Computed values

Calculations on an isolated pair of neutral Be and Hf atoms (lowest electronic state found, relative to the separate atoms) with scalar-relativistic MP2 (remark: not checked against measurements; lacks spin-orbit coupling, which matters here) yield an interatomic potential energy U(r) at r = 2.2 Å of -0.475 eV.
Calculations on gaseous Pb(OH)3 (name: trihydroxolead) with ωB97X-D3(BJ) yield a Pb Hirshfeld charge of 0.66 e, a Hirshfeld charge per hydroxo ligand of -0.22 e, a Hirshfeld spin on Pb of 0.39 and a spin population on each coordinated hydroxide from Hirshfeld analysis of 0.20.